Simulation summary

NbN/Ga0.67Sc0.33N/NbN stack in short circuit ((0001)-oriented wurtzite film, Nb-terminated (111) electrodes), single-domain film 8 cation planes thick, atomically sharp contacts, less abundant cation ordered in zigzag chains, rock-salt NbN strained to match the film, interface at the head of the polarization vector / r2SCAN+rVV10 (remark: not checked against measurements; the electrode is strained by up to 6.2%) / number of contacts from film N to electrode Nb, normalized by interface area 3.5 per nm² / shortest N(film)–Nb(electrode) distance 2.31 Å / average N(film)–Nb(electrode) bond length 2.31 Å / number of contacts from film Ga to electrode Nb, normalized by interface area 21.1 per nm² / shortest Ga(film)–Nb(electrode) distance 2.81 Å / average Ga(film)–Nb(electrode) bond length 2.88 Å
NbN/GaN/NbN stack in short circuit ((0001)-oriented wurtzite film, Nb-terminated (111) electrodes), 8 cation planes thick, rock-salt NbN strained to fit the film, single domain, at the interface that the polarization points away from / r2SCAN+rVV10 (remark: not checked against measurements; an interface reacted) / number of contacts from film N to electrode Nb, normalized by interface area 11.4 per nm² / shortest N(film)–Nb(electrode) distance 2.13 Å / average N(film)–Nb(electrode) bond length 2.13 Å / number of contacts from film Ga to electrode Nb, normalized by interface area 34.2 per nm² / shortest Ga(film)–Nb(electrode) distance 3.31 Å / average Ga(film)–Nb(electrode) bond length 3.31 Å